formula  symmetry  system  method  remark  result
Be-alloyed rock-salt MgO containing 5 Be in place of Mg per 16 formula units  -  lowest arrangement found, stress-free, space group P1, pseudocubic axes a ≤ b ≤ c  GGA-PBEsol  not checked against measurements; the rock-salt cell is probably only metastable; includes local shifts around the defects  mean polar displacement of Mg along a 0.044 Å; mean polar displacement of Mg along b 0.050 Å; mean polar displacement of Mg along c 0.087 Å; ionic polarization from formal charges 66.9 μC/cm²
SiCl4 adsorbed on Ru(0001)  -  -  detailed balance with unit sticking on r2SCAN+rVV10//rev-vdW-DF2  the same calculation in rev-vdW-DF2 missed its lab check on binding energies  log10 of the desorption rate constant in s⁻¹ (200 °C) 7.4; log10 of the desorption rate constant in s⁻¹ (300 °C) 8.7; log10 of the desorption rate constant in s⁻¹ (400 °C) 9.7
reaction Al(C2H5)2(Cp)* → Al(C2H5)(Cp)* + C2H5* on Al/Sc-terminated Al3Sc(111)  -  -  RPBE//rev-vdW-DF2  the reactant is unbound in this method, so this means little  activation barrier from the adsorbed reactant 0.19 eV
ZrO₂:Ba (Pca2₁, 3.12% cation-site substitution, 1.56% of O sites vacant for charge balance)  -  (001) film at -3% biaxial strain, one quasi-random Zr31BaO63 cell, single domain, axis 1 the long one and 3 along the polarization as counted from fluorite  r2SCAN+rVV10  not checked against measurements  elastic constant C11 440 GPa; elastic constant C22 345 GPa; elastic constant C33 384 GPa; elastic constant C23 144 GPa; elastic constant C13 137 GPa; elastic constant C12 200 GPa
F-terminated amorphous SiO₂ (4.1 F nm⁻²)  -  surface Si atom (bonded to F and 2 O, and to C of the adsorbate; 1.2 Å below the adsorbate-free surface's top heavy atom) beside reacted AlMe2Cl (split into CH3AlCl (on O) and CH3 (on Si)), coverage 0.69 per nm²  r2SCAN ΔSCF on r2SCAN+rVV10 geometries  its lab check passed, but had no case like this; one small patch, and a learned potential made the glass; the surface is metastable, as it has a lower form; other products may be lower  core-level Si 2p3/2 binding energy (from the vacuum level of the adsorbate-free surface, calibrated to one measured line) 109.03 eV; core-level Si 2p3/2 binding-energy shift (relative to the substrate's own line) -0.48 eV; initial-state part of the Si 2p3/2 shift (relative to the substrate's own line) -0.54 eV; final-state (screening) part of the Si 2p3/2 shift (relative to the substrate's own line) 0.06 eV
gas-phase reaction Hf(NMe2)3(OtBu) → Hf(NMe2)2(OtBu) + NMe2  -  -  ωB97M(2)//PBE0-D3(BJ)  not checked against measurements  bond dissociation enthalpy at 298 K 394.8 kJ/mol
thermal ALD of CoAl on Al/Co-terminated CoAl(110) from Co(acac)2, then AlI3, then H2  -  doses: 10 Pa for 2 s then 100 Pa for 10 s then 100 Pa for 10 s, with 5 s purges, acac: acetylacetonate  a mean-field microkinetic model on rev-vdW-DF2 (worse than guessing on published processes)  this model missed its lab check; the model has no sink for the precursor's carbon, so any that stays limits growth; no growth of CoAl, with solid Al2O3 favoured; that may be false, as this functional puts deposition too far uphill  net Al growth per cycle (100 °C) 0.00 atoms/nm²; net Co growth per cycle (100 °C) 0.00 atoms/nm²
polar orthorhombic HfO₂ with both Si substitution (6.25% of cation sites) and uncompensated O-site vacancies (1.56% of O sites)  -  stress-free, one quasi-random Hf30Si2O63 cell  HSE  not checked against measurements  lattice constant a 5.274 Å; lattice constant b 4.997 Å; lattice constant c 5.020 Å
Pd3Pb2Se2  R-3m  r2SCAN structure  LAK  -  ballistic conductance per area (across the (0001) plane) 0.171 ×10¹⁵ S/m²; ballistic conductance per area (across the (10-10) plane) 0.159 ×10¹⁵ S/m²; ballistic conductance per area (across the (11-20) plane) 0.157 ×10¹⁵ S/m²; ballistic conductance per area (across the (10-11) plane) 0.161 ×10¹⁵ S/m²
[Ta(CH₃O₃S)(OH)₄(H₂O)] in aqueous solution  -  distorted octahedral, singlet, ligand bound by 1 sulfuryl O; ligand, in any protonation state: methanesulfonate  B3LYP-D4/C-PCM with no outer waters  -  highest harmonic wavenumber 3822 cm-1
Pd₅Ca  P6/mmm  r2SCAN structure  r²SCAN  -  mean Fermi velocity 4.86 ×10⁵ m/s
free-standing (011) slab of polar orthorhombic (Pca21) Hf₀.₅Zr₀.₅O₂ with 8 cation layers  -  polar axis c, Hf and Zr in alternate planes, with 1 × (O²⁻ added on the positive face and O²⁻ taken off on the negative face) per 37 Å² cell  r2SCAN on r2SCAN+rVV10 geometries  not checked against measurements  energy of the crystal that it was cut from relative to the bulk monoclinic (P21/c) phase 54.6 meV per cation
a 6-atom Pt cluster on bare ZrN(100)  -  lowest form found, unreacted with the surface  GGA-PBEsol  the same calculation in r2SCAN+rVV10 missed its lab check; a larger cell may hold a lower, longer shape  binding energy per atom against isolated adatoms (positive if bound) 0.60 eV; energy to detach one atom as an isolated adatom 0.53 eV; energy per atom relative to the bulk metal 0.62 eV; energy to split into adsorbed clusters of 4 and 2 atoms 1.01 eV; energy to split into adsorbed clusters of 3 and 3 atoms 0.65 eV
Si(100)-(2×1), with one Cl on each dimer atom  -  S atom (in O2S; bonded to 2 O, and to Si of the surface) of reacted SO2 (inserted into a surface Si-Si bond), coverage 0.85 per nm²  r2SCAN ΔSCF on r2SCAN+rVV10 geometries  its lab check passed, but had no case like this; other products may be lower; less sure, as electrons probably drifted into a level that the hole pulls down  core-level S 2p3/2 binding energy (from the vacuum level of the adsorbate-free surface, calibrated to one measured line) 170.93 eV
amorphous In₂O₃  -  O atom (bonded to 3 In at 2.05 to 2.09 Å), defect-free, quenched sample 1  r2SCAN with semicore states  such values missed their lab check; a learned potential made the glass  quadrupole coupling C_Q of ¹⁷O 5.19 MHz
carborundum  P6₃mc  primary Si recoil, 4H polytype, on one of the polytype's inequivalent sites, bonded to 4 C, 192-atom cell at 0 K, kicked about 3° off the line of one of its bonds, away from that neighbour, 69° from pointing at a bonded neighbour, 69° from the c axis, on a line that passes 1.6 Å from the C atom 3.2 Å ahead, one trajectory after a recoil of 24.8 eV  HSE06 on r2SCAN geometries  not checked against measurements  potential energy over the perfect crystal's (at the trajectory's highest frame) 21.96 eV